{"compound": "single Mo atom on S-deficient freestanding monolayer GaS, one S atom removed from the top surface", "method": "rev-vdW-DF2 on r2SCAN+rVV10 geometries", "remark": "not checked against measurements; assumes that the spin changes freely", "cross-layer diffusion barrier from the global-minimum site [eV]": 4.16}
{"compound": "one Cu atom on free-standing monolayer GaSe with one Se vacancy in the upper face", "method": "r2SCAN+rVV10", "remark": "not checked against measurements; leaving the opening costs more", "cross-layer diffusion barrier from the global-minimum site [eV]": 1.60}
{"compound": "lone Cr atom on free-standing graphene with a divacancy edge-decorated by one H per rim atom (4 rim atoms)", "method": "rev-vdW-DF2 on r2SCAN+rVV10 geometries", "remark": "not checked against measurements; assumes that the spin changes freely; a lower state that displaces an atom of the sheet isn't counted", "cross-layer diffusion barrier from the global-minimum site [eV]": 0.77}
{"compound": "one Cu atom on free-standing pristine hexagonal bilayer SiO2", "method": "r2SCAN+rVV10", "remark": "not checked against measurements", "cross-layer diffusion barrier from the global-minimum site [eV]": 0.41}